Within r2SCAN+rVV10, a free-standing (-101) slab of monoclinic (P21/c) ZrO2 with 8 cation layers (35 Å² surface cell, 1 H2O added to each of the top and bottom faces) (remark: the same calculation in HSE06 missed its lab check; sensitive to the arrangement of H; the k-mesh can miss a band edge) is found to have a bulk-referenced ionization potential (average of the two surfaces) of 6.99 eV.

The reaction H2Se(g) → SeH* + H* (dissociative adsorption) at two bonded surface atoms (bare Ge and bare Ge) on Ge(110) surface with all other surface sites capped by H (A = 1.36 nm² per surface cell) was studied in HSE06-D3(BJ)//r2SCAN+rVV10 with a ωB97M-V cluster correction (remark: r2SCAN+rVV10 missed its lab check on barriers), where its Ea (relative to the adsorbed state) equals 0.48 eV, its transition-state energy relative to the separated reactants equals -0.30 eV and its Ea,rev equals 1.84 eV.

Within r²SCAN, Ge-substituted GaAs (F-43m, 3.12% Ge occupancy on the Ga site, 6.9×10²⁰ cm⁻³) (periodic dopants in the neutral charge state, lattice vectors of the r2SCAN-relaxed undoped host) (remark: rough, as the carriers share unlike valleys) is found to have an average relative lattice constant change expected on relaxing the supercell of 0.194 % and a doping-induced linear strain coefficient β (ε = βN) of 2.83 Å³.

Within ωB97M-V//PBE0-D3(BJ), the gas-phase reaction InHEt2 → InHEt + Et (remark: not checked against measurements) is found to have a bond dissociation energy at 298 K (as an enthalpy) of 244.9 kJ mol⁻¹, a reaction free energy at 298 K and 1 bar of 190 kJ mol⁻¹, a reaction free energy at 500 K and 1 bar of 151 kJ mol⁻¹ and a reaction free energy at 700 K and 1 bar of 112 kJ mol⁻¹.

the S + W system (two neutral atoms in free space) (spin treatment: unrestricted, state: lowest found) was studied in scalar-relativistic ωB97M-V (remark: unlike r2SCAN's), where its net number of unpaired spins at a separation of 1.3 Å equals 2, its net number of unpaired spins at a separation of 1.4 Å equals 2, its net number of unpaired spins at a separation of 1.5 Å equals 2, its net number of unpaired spins at a separation of 1.6 Å equals 2, its net number of unpaired spins at a separation of 1.8 Å equals 2 and its net number of unpaired spins at a separation of 2 Å equals 2.

Within r²SCAN, H interstitial in an amorphous Ga-Zn mixed oxide (Ga:Zn = 1:1 by moles of metal) (mean over sites, Fermi level at the conduction band minimum, against ½H2) (remark: a learned potential made the glass; not checked against measurements; some of its traps are shallow in r2SCAN, and may ionise in a larger cell) is found to have an E_f (q = -1) of 0.55 eV.

low-density amorphous InGaZnO4 (5.24 g/cm³) with one O atom replaced by Cl (in place of an O atom that had two Ga neighbors at 1.81 and 1.86 Å and one Zn neighbor at 2.00 Å) was studied in DD-PBE0 (remark: a learned potential made the glass; not checked against measurements; one site in one model), where its energy change on filling the oxygen vacancy from ½Cl2 (charge 0 before and +1 after, Fermi level at the conduction band edge, negative if favourable) equals -1.34 eV and its energy change on filling the oxygen vacancy from ½Cl2 (charge +2 before and +1 after, Fermi level at the conduction band edge, negative if favourable) equals -3.52 eV.

The reaction Si* + F* + HBr(g) → SiBr* + HF(g) at a top Si atom (originally bonded to 3 O and 1 F) on amorphous SiO2 with 4.1 F per nm² (1.45 nm² cell) was studied in ωB97M-V//r2SCAN+rVV10 (remark: not checked against measurements; one patch of a glass that a learned potential made), where its energy change on ligand uptake equals 0.62 eV.

gaseous SiCl2I2 (name: dichlorodiiodosilane) was studied in r2SCAN-D4//ωB97X-D3(BJ) (remark: this method's mean absolute error is over its lab check's limit), where its IE_v equals 9.32 eV.

Within transition-state theory on r2SCAN+rVV10, MoOCl4 adsorbed on a full inhibitor layer of butylphosphonic acid (bound by BuPO3H2 → PC4H10O3* + ½ H2; 5.9 per nm²) on bare Mo(110) (1.54 nm² cell) (remark: not checked against measurements; each molecule is taken to wait as the bound ion; the adsorbed precursor is ionized, so this holds only at about one per cell; with estimated vibrations) is found to have an Arrhenius E_des for intact molecular desorption at 400 °C of 1.80 eV, a log10(ν_des / s⁻¹) for desorption of the intact molecule at 400 °C of 16.6, a log10 of the molecular desorption rate constant in s⁻¹ at 250 °C of -0.8, a log10 of the molecular desorption rate constant in s⁻¹ at 400 °C of 3.1 and a log10 of the molecular desorption rate constant in s⁻¹ at 550 °C of 5.5.

SiCl3 adsorbed on Si-terminated HfSi(210) (axes b < c < a) was studied in rev-vdW-DF2 (remark: this method missed its lab check), where its ΔEf (vs. HCl(g), SiH4(g), H2(g)) equals -4.28 eV.

Within HSE, Ru on Sn's site in rutile SnO2 (space group P42/mnm) is found to have a ZPL (e⁻ capture at q = +1) of 1.52 eV, a reorganisation energy λ for electron capture by a centre of charge +1 of 0.67 eV, an average phonon energy for electron capture in charge state +1 of 78 meV, a lower bound on the electron–phonon coupling strength (Huang–Rhys S) for electron capture at defect charge +1 of 8.5, a classical electron capture barrier ΔEb (initial charge +1) of 0.28 eV and a luminescence band maximum for radiative capture of an electron by the defect with charge +1 of 0.86 eV.

an As dangling bond (backed by one Al, one Ga and one In) with added F near the interface of Al2O3 on As-terminated In0.5Ga0.5As(001) (site in In0.5Ga0.5As, distance to interface 2 = 0.8 Å, lower (001) face with As termination, next to Al2O3) was studied in HISS (remark: one site in one model; the carrier is trapped on other atoms nearby; the site was built around H, so may be tight; a lower structure may be missing; a nearby site is lower; a lower state of another sort isn't counted; not checked against measurements), where its binding energy with respect to atomic F (positive = exothermic binding), q = 0 → 0 equals 3.63 eV.

Within optB88-vdW//r2SCAN+rVV10, an inhibitor layer of methoxytrimethylsilane (bound by SiMe3(OMe) → SiC4H11O* + ½ H2) on bare W(110) surface (A = 1.48 nm² per cell) (remark: r2SCAN+rVV10 missed its lab check on layers' densities and losses; a molecule has in effect broken) is found to have a reaction energy per newly adsorbed molecule as the surface density rises from 1.3 to 2 molecules/nm² of -1.50 eV, a reaction energy per newly adsorbed molecule as the surface density rises from 2 to 2.7 molecules/nm² of -0.61 eV and a reaction energy per newly adsorbed molecule as the surface density rises from 2.7 to 3.4 molecules/nm² of 1.30 eV.

Gallium incorporated on the silicon sublattice (Ga_Si) in 3C-CSi (space group F-43m) (most stable configuration of each charge state) was studied in HSE (remark: not checked against measurements), where its defect relaxation volume for q = 0 equals 4.5 Å³, its dE_f/dε for biaxial strain in the (001) plane, tension positive, q = 0 equals -87 meV/%, its lowest slope of formation energy vs. tensile strain among defect orientations, uniaxial stress along [110], charge 0 equals -67 meV/% and its rate of change of the formation energy with uniaxial-stress tensile strain along [110], q = 0, highest value over orientations equals -25 meV/%.

Within r2SCAN+SOC, CaCu4In (space group F-43m) (r2SCAN-relaxed structure) is found to have a Sharvin conductance per unit area through the (001) plane of 0.598 ×10¹⁵ S/m², a Sharvin conductance per unit area through the (110) plane of 0.650 ×10¹⁵ S/m² and a Sharvin conductance per unit area through the (111) plane of 0.644 ×10¹⁵ S/m².

A Ga atom (neighbours O at 1.84, 1.84 and 1.86 Å; nearest metal In at 2.87 Å; 1.82 Å from the defect) with the most spin in its sphere at an O vacancy (charge +1; the missing O was bonded to 3 In and 1 Ga; nearest metals Ga at 1.8 Å, In at 2.3 Å, In at 2.6 Å, In at 2.7 Å and In at 3.7 Å) in amorphous multicomponent oxide with In, Ga and Zn cations in a mole ratio of 3:2:1 was studied in r²SCAN (remark: a learned potential made the glass; this form is never the stable one in HSE06), where its site-projected s spin magnetisation (PAW sphere) equals 0.095 electrons, its p-projected spin density integrated over the atomic PAW sphere equals 0.097 electrons and its spin-up minus spin-down d occupation in the atom's PAW sphere equals 0.004 electrons.

TiO2 in the anatase structure with Ti-site substitution of 6 Zr per 8 f.u. (single SQS, relaxed to zero stress, space group P-1, ideal anatase axes with a ≤ b, single domain at 0 K and constant strain) was studied in GGA-PBEsol (remark: the same calculation in r2SCAN+rVV10 missed its lab check), where its mean static relative permittivity equals 23.3, its static relative permittivity along the a axis equals 25.1, its zero-frequency dielectric constant for E ∥ b equals 27.9 and its static permittivity εc equals 16.9.

O13V6 (space group C2/m) was studied in rev-vdW-DF2 (remark: not checked against measurements; its phonons are doubtful; open d shells are described poorly without a U), where its ΔGf(200 °C) from V(s) and O2(g, 1 bar), harmonic approximation equals -2.172 eV per atom, its ΔGf(300 °C) from V(s) and O2(g, 1 bar), harmonic approximation equals -2.109 eV per atom and its ΔGf(400 °C) from V(s) and O2(g, 1 bar), harmonic approximation equals -2.047 eV per atom.

Within r²SCAN, an O atom (bonded to 1 In and 3 Zn at 1.91 to 2.11 Å) in In-Zn-O in the amorphous phase (In:Zn at. ratio 1:3) (melt-quench model no. 4, without defects) (remark: such values missed their lab check; a learned potential made the glass) is found to have a NQCC C_Q for ¹⁷O of -1.20 MHz and an EFG tensor asymmetry of 0.31.

Pca2₁ HfO2 with 12.5% Y on cation sites, compensated by vacancies on 3.12% of O sites (σ = 0, one Hf28Y4O62 SQS supercell, coherent polarization reversal with polar/spacer layer exchange) was studied in HSE06 on r2SCAN+rVV10 geometries, where its calculated band gap Eg (at the transition state) equals 5.56 eV.

Within HSE06-D3(BJ)//r2SCAN+rVV10, a neutral Ga atom on Al's site in H-covered AlN(0001) (H on three top atoms in four, 1.00 nm² cell) (remark: its k-points omit Γ, so the gap may be too wide) is found to have a calculated gap of the thin slab with its surface states (with Ga in the top atomic layer (a covered site)) of 4.88 eV, a highest occupied level of the slab (with Ga in the top atomic layer (a covered site), relative to vacuum) of -8.57 eV, a lowest unoccupied level of the slab (with Ga in the top atomic layer (a covered site), relative to vacuum) of -3.69 eV, a calculated gap of the thin slab with its surface states (with Ga in the top atomic layer (a threefold site)) of 4.47 eV, a highest occupied level of the slab (with Ga in the top atomic layer (a threefold site), relative to vacuum) of -8.65 eV and a lowest unoccupied level of the slab (with Ga in the top atomic layer (a threefold site), relative to vacuum) of -4.18 eV.

An N atom (bonded to 2 H and C, and to Rh of the surface) of intact adsorbed aniline on bare Rh(111) (coverage 1.01 per nm²) was studied in r2SCAN ΔSCF on r2SCAN+rVV10 geometries (remark: not checked against measurements), where its core-level N 1s binding-energy shift (relative to N bonded to 2 H and C in gaseous aniline, after adding the adsorbate-free surface's work function) equals 0.14 eV, its initial-state part of the N 1s shift (relative to N bonded to 2 H and C in gaseous aniline, after adding the adsorbate-free surface's work function) equals 3.01 eV and its final-state (screening) part of the N 1s shift (relative to N bonded to 2 H and C in gaseous aniline, after adding the adsorbate-free surface's work function) equals -2.87 eV.

Within RPBE//PBE0-D3(BJ), the gas-phase reaction CH2CHCHCHCCH → CH2CHCHCCCH + H (remark: not checked against measurements) is found to have a reaction enthalpy ΔrH at T = 298 K of 375.3 kJ mol⁻¹.

The ligand transfer O* + Hhfac → O-H* + hfac*, which hands hfac to a top Al atom (originally bonded to 3 O) on bare α-Al2O3(0001) (1.37 nm² cell) was studied in RPBE//r2SCAN+rVV10 (remark: not checked against measurements; a barrierless path may exist; a higher saddle may lie on the way; a lower path may exist; the saddle covers only a later part of the step; the saddle may be that of another motion), where its activation energy referenced to the starting configuration of the path equals 0.52 eV, its transition-state energy relative to the separated reactants equals -0.49 eV and its max_(i<j) (Ej − Ei) along the reaction path equals 0.56 eV.

the gas-phase dissociation TeCl(NEtMe) → TeCl + NEtMe was studied in ωB97M-V//ωB97X-D3(BJ) (remark: not checked against measurements), where its bond dissociation energy at 0 K equals 1.90 eV.

the aqueous cleavage of the Si-O bond of Si(OSiH3)(OH)F-OSiH3 (a cluster model of SiO2) by water (3 further explicit waters, in pure water, associative path) was studied in ωB97M-V/C-PCM//B3LYP-D4 (remark: this method missed its lab check), where its ΔGRC relative to isolated reactants (T = 25 °C) equals 16.7 kJ mol⁻¹, its Gibbs free energy of the first transition state (Si-O bond formation) relative to the separated reactants at 25 °C equals 39.3 kJ mol⁻¹, its relative free energy ΔG of the adduct IM1 at 25 °C (separated reactants taken as zero) equals 33.9 kJ mol⁻¹, its free energy at 25 °C of the second activated complex (3 hydrogen transfers) relative to the sum of the individual reactant free energies equals 69.3 kJ mol⁻¹, its ΔG(IM2) relative to isolated reactants (adduct, T = 25 °C) equals 50.1 kJ mol⁻¹ and its ΔG(separated reactants → Si-O cleavage TS3) at 25 °C equals 53.6 kJ mol⁻¹.

Within r2SCAN-D4//ωB97X-D3(BJ), an intermediate of the gas-phase ligand exchange Nb(CH3)3Cl2 + BH3 → NbH(CH3)3Cl + BH2Cl (singlet, with both the old and the new bonds) (remark: not checked against measurements) is found to have a ΔH_298 with respect to the isolated reactants of -87.9 kJ mol⁻¹.

Within harmonic transition-state theory on rev-vdW-DF2, CH3NC* dissociation to CH3* + CN* on β-Mo2N(001) (Mo/N termination) (remark: this method missed its lab check on barriers) is found to have a log₁₀ of the forward rate constant kf (s⁻¹) at 200 °C of -0.1, a log₁₀ of the forward rate constant kf (s⁻¹) at 300 °C of 2.2, a log₁₀ of the forward rate constant kf (s⁻¹) at 400 °C of 3.9 and a common logarithm of the rate constant of the back reaction in s⁻¹ per site, at 300 °C and unit coverages of -1.1.

OZn (space group P63mc) (B4 structure, tensile axis ∥ [2-1-10], uniaxial stress state) was studied in HSE06 on r2SCAN geometries (remark: on a coarse k-mesh that may miss the band edges), where its energy gap Eg at the strain of maximum r2SCAN stress equals 2.38 eV.

CHCN adsorbed on Ni(111) was studied in rev-vdW-DF2, where its net Bader charge of the adsorbate equals -0.83 e, its work function change upon adsorption at one adsorbate per 0.85 nm² equals -0.21 eV and its highest harmonic vibrational frequency of the adsorbate equals 2997 cm⁻¹.

the reaction IrF4* → IrF3* + F* on Ir(111) was studied in optB88-vdW//rev-vdW-DF2 (remark: the same calculation in rev-vdW-DF2 missed its lab check), where its activation energy from the adsorbed reactant equals 0.33 eV.